Q: What does r2SCAN+rVV10 give for Cr<sub>2</sub>Se<sub>3</sub> [C2/m] (remark: the magnetic order is undecided)?
A: The magnetic moment is 1.20 μB/atom.

Q: What does r2SCAN+U fit to orders, mean field give for Li3FeF6 [R3] (transition: Néel)?
A: The mean-field Néel temperature by the fit to orders is 3 K.

Q: What does r2SCAN+rVV10 give for Au<sub>2</sub>Mg<sub>2</sub>Ba<sub>3</sub>Te<sub>2</sub> [R-3m]?
A: The formation energy is -1.18 eV/atom.

Task: estimate the PBEsol result for AlGaLi [Cmmm].
Answer: magnetic moment 0.00 μB/atom